ScRuNiSi2 [I-4m2], neutral Ru vacancy, 25-atom cell, from the pure elements by r2SCAN -> formation energy 1.7 eV
TaNbAsP [Pc, #7], neutral antisite Nb on the Ta sublattice (site 2 of 2), 32-atom supercell, elemental reference states by r2SCAN -> formation energy -0.3 eV
Ti₆GaSi [P6̄m2, #187], neutral Ti vacancy defect (site 1 of 2), 24-atom supercell, elemental reference states by optB88-vdW (remark: doubtful: it includes the strain energy of another functional's geometry) -> formation energy 1.6 eV
InMnVF6 [P312], neutral V interstitial, 27-atom cell, from the pure elements by r2SCAN (remark: doubtful: the reference from which the result counts may be unsound) -> formation energy -0.8 eV
Zr₆RhSn [Pm3̄, #200], neutral Rh vacancy defect, 32-atom supercell, elemental reference states by SCAN+rVV10 (remark: doubtful: it includes the strain energy of another functional's geometry) -> formation energy 4.0 eV
MoIr₇ [Fm3̄m, #225], neutral antisite Mo on the Ir sublattice (next to 12 Ir), iridium-rich, 32 atoms/cell by PBEsol (remark: doubtful) -> formation energy 0.0 eV
In₅S₇ [C2/m, #12], neutral S vacancy defect (site 1 of 4), sulfur-rich, 36 atoms/cell by SOGGA (remark: doubtful: it includes the strain energy of another functional's geometry) -> formation energy 2.0 eV
HfPt4Se9Te [P3m1], neutral Se vacancy (site 1 of 9), 45-atom cell, from the pure elements by HSE06+D3(BJ) (remark: doubtful: it includes the strain energy of another functional's geometry) -> formation energy 2.5 eV
SrRh₂O₆ [P3̄1m, #162], neutral interstitial O, 27-atom supercell, elemental reference states by r2SCAN -> formation energy 0.6 eV
Sc6GeAs2Te3 [P-1], neutral Sc vacancy (next to 3 As and 3 Te), 36-atom cell, from the pure elements by r2SCAN -> formation energy 2.2 eV
CaCuAs [P31m], neutral Cu-on-As antisite (next to 3 Ca and 6 Cu), 27-atom cell, from the pure elements by PBEsol -> formation energy 2.1 eV
VW₂Si₆ [C222, #21], neutral C interstitial defect, 36-atom supercell, elemental reference states by LDA (remark: doubtful: it includes the strain energy of another functional's geometry) -> formation energy 4.0 eV
HfTiFeIr [F-43m], neutral Hf-on-Ir antisite, 32-atom cell, from the pure elements by SevenNet-0 (machine-learned potential) -> formation energy 2.9 eV
CeRu₂Ge₂ [I4/mmm, #139], neutral antisite Ge on the Ru sublattice, 25-atom supercell, elemental reference states by r2SCAN (remark: doubtful: it includes the strain energy of another functional's geometry) -> formation energy 2.1 eV
Ti3Ir4In [P4/mmm], neutral Ti vacancy (site 2 of 3), 32-atom cell, from the pure elements by r2SCAN+SOC (remark: doubtful: it includes the strain energy of another functional's geometry) -> formation energy 2.1 eV
In₃SeF₇, neutral F vacancy defect (site 1 of 3) in a sheet, 33-atom supercell, elemental reference states by HSE06 (remark: doubtful: it includes the strain energy of another functional's geometry) -> formation energy 4.8 eV
Pt₁₂GaSn₃ [P4/mmm, #123], neutral antisite Ga on the Sn sublattice (site 2 of 2), 32-atom supercell, elemental reference states by r2SCAN -> formation energy -0.2 eV
Ti₂RuAl₃ [P6₃/mmc, #194], neutral Ti vacancy defect, 36-atom supercell, elemental reference states by r2SCAN -> formation energy 2.8 eV
ordered Mg₀.₅Cd₀.₅Te [Pmn2₁, #31], neutral Mg vacancy defect, 32-atom supercell, elemental reference states by PET-OMat-S (machine-learned potential) -> formation energy 3.4 eV
La₂Au₃GaAl₄ [P4̄m2, #115], neutral Al vacancy defect (site 3 of 3), 30-atom supercell, elemental reference states by PET-OMat-S (machine-learned potential) -> formation energy 1.4 eV
V₂Ru₃ [I4/mmm, #139], neutral vanadium vacancy defect, vanadium-rich, 25 atoms/cell by HSE06 (remark: doubtful: it includes the strain energy of another functional's geometry) -> formation energy 2.8 eV
W₂TiMoTe₈ [Pmm2, #25], neutral Cu interstitial defect, 24-atom supercell, elemental reference states by r2SCAN (remark: doubtful: it includes the strain energy of another functional's geometry) -> formation energy 1.3 eV
Ir₃CoSi₂ [Pmc2₁, #26], neutral Ir vacancy defect (next to 8 Ir and 5 Si), 24-atom supercell, elemental reference states by PBEsol -> formation energy 1.0 eV
TaCr₃S₈ [R3̄m, #166], neutral interstitial Cr, 24-atom supercell, elemental reference states by PBEsol -> formation energy -1.0 eV
MnFe₂PtNi₁₂ [I4/mmm, #139], neutral Fe vacancy defect, 32-atom supercell, elemental reference states by PBEsol -> formation energy 2.1 eV
Ba₄CaInAl₅ [P6̄m2, #187], neutral antisite In on the Ca sublattice, 44-atom supercell, elemental reference states by PBEsol -> formation energy 0.5 eV
KSO₄ [P1̄, #2], neutral O vacancy defect (site 3 of 4), 24-atom supercell, elemental reference states by PBEsol -> formation energy 2.5 eV
LaRh₂B₂N [I4/mmm, #139], neutral Rh vacancy defect, 30-atom supercell, elemental reference states by HSE06 (remark: doubtful: it includes the strain energy of another functional's geometry) -> formation energy 3.6 eV
VNbW2O10 [P4mm], neutral O vacancy (next to 1 Nb and 1 W), 28-atom cell, from the pure elements by optPBE-vdW (remark: doubtful: it includes the strain energy of another functional's geometry) -> formation energy 5.5 eV
In₂GaAl₃As₆ [P3m1, #156], neutral Al vacancy defect (site 1 of 3), 36-atom supercell, elemental reference states by PET-OMat-S+D3(BJ) (machine-learned potential) -> formation energy 2.5 eV
Mg₈YAg₄ [C2/m, #12], neutral antisite Mg on the Ag sublattice, 26-atom supercell, elemental reference states by OFR2 (remark: doubtful: it includes the strain energy of another functional's geometry) -> formation energy 0.3 eV
Ir2Cu3Al5 [C2/m], neutral Al vacancy (next to 5 Al, 4 Cu and 2 Ir), 30-atom cell, from the pure elements by r2SCAN -> formation energy 2.6 eV